compound	space group	functional	result
calcium palladium germanide Ca2Pd3Ge	R-3m, no. 166	r²SCAN	formation energy -0.81 eV atom⁻¹
KAuSnS4	P-1	r²SCAN+rVV10 with independent particles and HSE06's gap	electronic contribution to the relative permittivity at the independent-particle level 5.11; spread in the absorption edge across light polarizations 0.80 eV; theoretical maximum solar cell efficiency for a film 500 nm thick 9.2 %; abs. coeff. (589 nm) 0.00 per μm
CsKPtP2	Cmcm	r²SCAN+rVV10	frequency of the lowest Γ-point optical mode 49 cm^-1; top of the phonon spectrum at Γ with the LO–TO correction applied 510 cm^-1
CrB-type nickel monoboride	-	r²SCAN	flat-surface solar absorptance 45 %; plasmonic quality factor −ε1/ε2 at 633 nm 0.00; reflectance at 633 nm 50 %; light transmittance τv of a layer of thickness 10 nm under daylight illumination 23 %
cubic GaKRb2F6	-	HSE	calculated band-gap energy 8.59 eV
titanium molybdenum carbide Ti3MoC4	Pm-3m, no. 221	anisotropic Eliashberg theory in PBEsol	critical temperature within the anisotropic Migdal–Eliashberg formalism 9.5 K
NbO4Cl	Cm, no. 8	r²SCAN, of the electrons alone, at long wavelengths	linear birefringence 0.589; n 2.016
Rb2NaGaSb2	Ibam	r²SCAN+rVV10	calculated Kane energy EP of the lowest direct interband transition 0.00 eV